Simulation summary

formula  system  functional  remark  activation barrier from the adsorbed reactant [eV]
reaction Ru(CH2CHCH2)2(cod)* → Ru(CH2CHCH2)(CH2CHCH)(cod)* + H* on Ru(0001) precovered with 7.5 O per nm²  1.59 nm² cell, cod: 1,5-cyclooctadiene  RPBE//rev-vdW-DF2  the reactant is unbound in this method, so this means little  0.78